Crystal & Space group & System & Functional & Result \\
\hline
Zr2Re3Zn & R-3m & - & r2SCAN & magnetization M 0.0 μ_B/atom \\
La₂WO₇ & Pnma, No. 62 & - & r2SCAN+rVV10 & calculated density 7.39 g cm⁻³; cohesive energy per atom 6.51 eV atom⁻¹ \\
BiSnF₅ (bismuth tin fluoride) & Pc, No. 7 & without spin polarization & r2SCAN+rVV10 & formation energy -2.5 eV atom⁻¹ \\
Ta₇Si (tantalum silicide) & Pm3̄, No. 200 & - & r2SCAN & magnetization M 0.0 μ_B/atom \\
CuW2O6 & Immm & - & r2SCAN+rVV10 & theoretical band gap 0.0 eV \\
Mn₂NdLaAs₂Te₂ & P3m1, No. 156 & - & r2SCAN+rVV10 & calculated density 5.77 g cm⁻³; E_compound − E_competing phases 127 meV/atom \\
RhBF₆ & C2/m, No. 12 & - & r2SCAN & calculated density 3.74 g cm⁻³; E_compound − E_competing phases 38 meV/atom; cohesive energy per atom 4.48 eV atom⁻¹ \\
Ag₅PO₄ & I4̄2m, No. 121 & - & r2SCAN+rVV10 & calculated density 7.53 g cm⁻³; E_compound − E_competing phases 125 meV/atom; cohesive energy per atom 3.96 eV atom⁻¹; density of states at the Fermi level 0.10 per eV per atom \\